r2SCAN predicts that Hf5Tl2B8 in #187 has a bulk modulus B0 of 167 GPa.